gamma-TeO₂, applied [010]–[100] shear of +6.75%; PBEsol; CBM effective mass 0.56 mₑ
PtF4 (space group I41md), -0.75% uniaxial strain along [110]; BLYP (remark: doubtful: the cells may differ in a second way, such as a distortion that only some of them made, so their differences needn't come from the stated change); CBM effective mass 4.50 mₑ
wurtzite-stannite Cu₂ZnGeS₄, +1.6% strain applied along the [010] axis; r2SCAN; CBM effective mass 0.19 mₑ
CsLi₂Cl₃ (space group P-4m2), keeping the CsLi₂Br₃ lattice; r2SCAN; CBM effective mass 0.45 mₑ